Calculated properties

[RPBE//r2SCAN+rVV10] α-cristobalite SiO2(101) with 4.9 single silanols per nm², reaction O-WF3(OH)2* + H2O → O-WF2(OH)3* + HF (co-reactant's ligand exchange; following O-H* + WF6 → O-WF5* + HF and then O-WF5* + H2O → O-WF4(OH)* + HF and then O-WF4(OH)* + H2O → O-WF3(OH)2* + HF; the grafted W is bonded to one O of the surface), 1.63 nm² cell (remark: r2SCAN+rVV10 missed its lab check on barriers; a higher saddle may lie on the way): activation barrier (from the adsorbed state) = 1.14 eV, transition-state energy (relative to the separated reactants) = 0.66 eV, reverse barrier (from the adsorbed products) = 0.55 eV, overall barrier (largest rise from any state to a later one, desorption included) = 1.14 eV